Calculated properties

Formula; Symmetry; Method; Transverse acoustic velocity vT in polycrystalline form [km s⁻¹]; Elastic Debye temperature θD [K]
tetragonal MnFe₂PdNi₂ intermetallic; P4mm, tetragonal; PBEsol; 3.022; 439.9